PBEsol predicts that Si: silicon with 3 B, 1 N and 1 H added, and 3 Si removed, in charge state −2, structure 9dd3e1 has a relative energy (starting structure = 0) of -0.05 eV.

r2SCAN gives HfO2: polar orthorhombic HfO2 with 1 Si, 1 Y and 1 H added, and 2 Hf removed, structure 9f6673 a relative energy (starting structure = 0) of -0.46 eV.

PBEsol predicts that GaN: GaN with 1 C, 1 Mg and 1 H added, and 1 Ga and 2 N removed, structure a1cdfa has a relative energy (starting structure = 0) of -0.40 eV.